Computed values

TASK gives the V_O + 2H defect close to the Al2O3/In0.5Ga0.5As(110) interface (interface 1: top In0.5Ga0.5As(110) face/a-Al2O3, site 0.3 Å into the Al2O3) (remark: one site in one model; one charge is only metastable; includes a wider rearrangement of the stack; the same calculation in HSE06 missed its lab check) an ε(+2/+1) − E_VBM, In0.5Ga0.5As of 1.97 eV and an ε(+2/0) − E_VBM, In0.5Ga0.5As of 0.90 eV.